First-principles data

| Formula | Space group | Case | experiment | Functional | Remark | Result |
|---|---|---|---|---|---|---|
| rhombohedral Nb5Al2C3 | R-3m, #166 | - | - | PBEsol | - | density of electronic states g(E) within roughly 0.2 eV on either side of the Fermi level 0.304 states/eV per atom |
| rhombohedral BiNiO3 | R3c, #161 | +1.6% isotropic strain within the (0001) plane | - | PBE | - | density of electronic states g(E) within roughly 0.2 eV on either side of the Fermi level 0.526 states/eV per atom; E_strain 4.749 meV atom⁻¹; ⟨σ∥⟩ (tension positive) 4.147 GPa |
| cubic TiFe | Pm-3m, #221 | - | - | PBE | - | density of electronic states g(E) within roughly 0.2 eV on either side of the Fermi level 0.284 states/eV per atom; mean Fermi velocity ⟨vF⟩ 4.493 10⁵ m/s |
| TaNbC2 | R-3m | - | - | rSCAN | - | density of electronic states g(E) within roughly 0.2 eV on either side of the Fermi level 0.316 states/eV per atom; mean Fermi velocity ⟨vF⟩ 8.075 10⁵ m/s |
| TiTaC2 | R3m | - | - | revPBE | - | density of electronic states g(E) within roughly 0.2 eV on either side of the Fermi level 0.356 states/eV per atom; mean Fermi velocity ⟨vF⟩ 4.847 10⁵ m/s |
| trigonal FeCoPt | P3m1, #156 | - | - | PBE | - | density of electronic states g(E) within roughly 0.2 eV on either side of the Fermi level 1.111 states/eV per atom; mean Fermi velocity ⟨vF⟩ 2.837 10⁵ m/s; spin polarization around the Fermi energy -68.27 %; maximum spin magnetic moment on a single atom 2.863 μ_B |
| AgAs2 | I4/mcm | - | - | PBEsol | - | density of electronic states g(E) within roughly 0.2 eV on either side of the Fermi level 0.379 states/eV per atom |
| cubic antiperovskite Cu3PdN | - | +1.5% isotropic strain within the (110) plane | - | WC | - | density of electronic states g(E) within roughly 0.2 eV on either side of the Fermi level 0.101 states/eV per atom; E_strain 3.435 meV atom⁻¹ |
| C40 VSi2 | P6422, #181 | -2.4% [11-20] uniaxial strain | - | PBE | - | density of electronic states g(E) within roughly 0.2 eV on either side of the Fermi level 0.592 states/eV per atom; E_strain 8.912 meV atom⁻¹; uniaxial stress σ (positive in tension) -9.337 GPa |
| hcp Al | P63/mmc | +0.5% biaxial strain in the (0001) plane | - | PBEsol | - | density of electronic states g(E) within roughly 0.2 eV on either side of the Fermi level 0.422 states/eV per atom; mean Fermi velocity ⟨vF⟩ 14.67 10⁵ m/s |
| Ti2AgIn | P4mm | +2% uniaxial strain along [100], other dimensions held | - | LDA | - | density of electronic states g(E) within roughly 0.2 eV on either side of the Fermi level 1.007 states/eV per atom; mean Fermi velocity ⟨vF⟩ 2.591 10⁵ m/s; E_strain 2.239 meV atom⁻¹; uniaxial stress σ (positive in tension) 2.076 GPa |
| orthorhombic FeCoPdNi | Pmmm, #47 | under uniaxial strain of +3% in the [010] direction, other dimensions fixed | - | r2SCAN | - | density of electronic states g(E) within roughly 0.2 eV on either side of the Fermi level 0.475 states/eV per atom; mean Fermi velocity ⟨vF⟩ 4.646 10⁵ m/s; spin polarization around the Fermi energy -39.24 %; maximum spin magnetic moment on a single atom 3.153 μ_B |
| Pd | - | - | shear modulus = 50 GPa (fcc, 293 K), Young's modulus = 117 GPa (fcc), C11 = 224 GPa (single crystal, 298 K), C12 = 176.1 GPa (fcc) | r2SCAN | - | density of electronic states g(E) within roughly 0.2 eV on either side of the Fermi level 2.059 states/eV per atom; mean Fermi velocity ⟨vF⟩ 2.923 10⁵ m/s; VRH shear modulus G 43.14 GPa; Hill Young's modulus EH 120.2 GPa; C11 217.2 GPa; C12 171.3 GPa |
| Zr2TiVSi4 | Pmmm | at 7.5 GPa | - | SCAN | - | density of electronic states g(E) within roughly 0.2 eV on either side of the Fermi level 0.443 states/eV per atom |
| full-Heusler Co2FeAl | - | - | - | PBEsol | doubtful | density of electronic states g(E) within roughly 0.2 eV on either side of the Fermi level 0.285 states/eV per atom; spin polarization around the Fermi energy 50.74 % |
| trigonal TiWTaC3 | P3m1, #156 | -1.5% isotropic strain within the (0001) plane | - | LDA (VWN) | - | density of electronic states g(E) within roughly 0.2 eV on either side of the Fermi level 0.348 states/eV per atom |